Calculated properties

| Compound | Functional | Remark | Result |
|---|---|---|---|
| Pd adatom on bare GaAs(110) | HSE06//r²SCAN+rVV10 | the same calculation in r2SCAN+rVV10 missed its lab check on barriers; it lies within the top layers, so is no ordinary adatom | ΔE_hop, easy direction 0.445 eV |
| isolated W(ads) on biaxially strained Cu(110) (ε = −1.5%, compressive) | PBEsol | not checked against measurements; the adatom is metastable, as it's lower once it enters or rearranges the surface; the adatom is partly embedded, or the surface buckles under it | ΔE_hop, easy direction 0.219 eV; hopping barrier in the direction with the second-lowest diffusion barrier 2.369 eV; adatom–substrate atom exchange barrier 0.008 eV |
| individual Al atom on the (10-10) surface of Ru | r²SCAN+rVV10 | this method missed its lab check on barriers; the slab's magnetism may be an artefact | ΔE_hop, easy direction 0.380 eV; hopping barrier in the direction with the second-lowest diffusion barrier 1.139 eV |
| a single Si adatom on monolayer 1T-PtSe2 | r²SCAN+rVV10 | this method missed its lab check on barriers; the adatom is metastable, as it's lower once it enters or rearranges the surface; it may sink or react before it hops; the program warned about an electronic state | ΔE_hop, easy direction 0.936 eV |
| individual Cu atom on the (100) surface of Ag | RPBE | the same calculation in r2SCAN+rVV10 missed its lab check on barriers | ΔE_hop, easy direction 0.571 eV; adatom–substrate atom exchange barrier 0.376 eV |
| single tin adatom on the fluorine-terminated (111) surface of silicon (one fluorine atom per top-layer atom) | PBEsol | the same calculation in r2SCAN+rVV10 missed its lab check on barriers; the adatom is metastable, as it's lower once it enters or rearranges the surface; it may sink or react before it hops; an idealized termination | ΔE_hop, easy direction 0.164 eV |
| individual Os atom on the (100) surface of W | r²SCAN+rVV10 | this method missed its lab check on barriers; the slab's magnetism may be an artefact | ΔE_hop, easy direction 1.904 eV; hopping barrier in the direction with the second-lowest diffusion barrier 2.052 eV; adatom–substrate atom exchange barrier 1.813 eV |
| a single Mo adatom on monolayer h-BN under 3% of biaxial tension | r²SCAN+rVV10 | this method missed its lab check on barriers; a barrier under about 0.01 eV isn't resolved | ΔE_hop, easy direction 0.002 eV |
| individual Ag atom on the (100) surface of Nb | r²SCAN+rVV10 | this method missed its lab check on barriers | ΔE_hop, easy direction 0.532 eV |
| isolated B adatom on the clean, W-terminated WC(0001) surface | RPBE | the same calculation in r2SCAN+rVV10 missed its lab check on barriers | ΔE_hop, easy direction 0.182 eV |
| lone Pt atom adsorbed on Mo(110) with both in-plane lattice constants expanded by 1.5% | r²SCAN+rVV10 | not checked against measurements | ΔE_hop, easy direction 0.570 eV |
| individual In atom on the (110) surface of Al | RPBE | the same calculation in r2SCAN+rVV10 missed its lab check on barriers | ΔE_hop, easy direction 0.341 eV; hopping barrier in the direction with the second-lowest diffusion barrier 0.517 eV; adatom–substrate atom exchange barrier 0.543 eV |
| a single W adatom on Pt(111) under 1.5% of biaxial compression | PBEsol | not checked against measurements | ΔE_hop, easy direction 0.267 eV; adatom–substrate atom exchange barrier 1.190 eV |
| Ir adatom on bare ZrN(100) | RPBE | the same calculation in r2SCAN+rVV10 missed its lab check on barriers; the program warned about an electronic state | ΔE_hop, easy direction 0.606 eV |
| isolated F adatom on a 1T-PtS2 monolayer | PBEsol | the same calculation in r2SCAN+rVV10 missed its lab check on barriers | ΔE_hop, easy direction 0.539 eV |
| a single Ti adatom on monolayer WSe2 under 1.5% of biaxial tension | PBEsol | the same calculation in r2SCAN+rVV10 missed its lab check on barriers; a closer site of lower spin may have been missed | ΔE_hop, easy direction 0.618 eV |
| individual C atom on the (110) surface of Ir | r²SCAN+rVV10 | this method missed its lab check on barriers; the program warned about an electronic state; the slab's magnetism may be an artefact | ΔE_hop, easy direction 0.894 eV |
| individual F atom on the (100) surface of Au | r²SCAN+rVV10 | this method missed its lab check on barriers | ΔE_hop, easy direction 0.136 eV |
| Zn adatom on bare InP(110) | PBEsol | the same calculation in r2SCAN+rVV10 missed its lab check on barriers; the adatom is metastable, as it's lower once it enters or rearranges the surface | ΔE_hop, easy direction 0.457 eV; hopping barrier in the direction with the second-lowest diffusion barrier 0.799 eV |
| individual Hf atom on the (0001) surface of Zn | PBEsol | the same calculation in r2SCAN+rVV10 missed its lab check on barriers | ΔE_hop, easy direction 0.821 eV |
| a single Ni adatom on monolayer MoS2 under 3% of biaxial tension | HSE06//r²SCAN+rVV10 | the same calculation in r2SCAN+rVV10 missed its lab check on barriers | ΔE_hop, easy direction 0.696 eV |
| a single Ag adatom on θ-TaN(0001), with a full layer of NH in the places of the next N | r²SCAN+rVV10 | this method missed its lab check on barriers; the program warned about an electronic state; the slab's magnetism may be an artefact; an idealized termination | ΔE_hop, easy direction 0.083 eV |
| individual Y atom on the (100) surface of Rh | RPBE | the same calculation in r2SCAN+rVV10 missed its lab check on barriers | ΔE_hop, easy direction 0.474 eV |
| a single H adatom on monolayer WS2 | PBEsol | the same calculation in r2SCAN+rVV10 missed its lab check on barriers | ΔE_hop, easy direction 0.233 eV |
| single Y adatom on clean tetragonal W2N(001) (β-Mo2N structure) | rev-vdW-DF2 | the same calculation in r2SCAN+rVV10 missed its lab check on barriers; the surface is metastable, as it has a lower form | ΔE_hop, easy direction 0.723 eV |
| Fe adatom on bare RuAl(110) | RPBE | the same calculation in r2SCAN+rVV10 missed its lab check on barriers | ΔE_hop, easy direction 0.750 eV |
| individual Ag atom on the (0001) surface of Hf | PBEsol | the same calculation in r2SCAN+rVV10 missed its lab check on barriers | ΔE_hop, easy direction 0.110 eV |
| individual Re atom on the (100) surface of Ni | r²SCAN+rVV10 | this method missed its lab check on barriers; the adatom is metastable, as it's lower once it enters or rearranges the surface | ΔE_hop, easy direction 0.995 eV; adatom–substrate atom exchange barrier 1.001 eV |
| isolated Ir adatom on a 1T-HfSe2 monolayer | PBEsol | the same calculation in r2SCAN+rVV10 missed its lab check on barriers | ΔE_hop, easy direction 0.621 eV |
| a single S adatom on Ti(0001) | PBEsol | the same calculation in r2SCAN+rVV10 missed its lab check on barriers; the program warned about an electronic state | ΔE_hop, easy direction 0.244 eV |
| one Na atom adsorbed on bare NiSi(010) (Pnma, b < a and b < c) | rev-vdW-DF2 | the same calculation in r2SCAN+rVV10 missed its lab check on barriers; the thin slab distorts; the surface is metastable, as it has a lower form | ΔE_hop, easy direction 0.190 eV |
| single aluminum atom supported on bare m-HfO2(-111) | HSE06//r²SCAN+rVV10 | the same calculation in r2SCAN+rVV10 missed its lab check on barriers | ΔE_hop, easy direction 0.984 eV; hopping barrier in the direction with the second-lowest diffusion barrier 1.167 eV |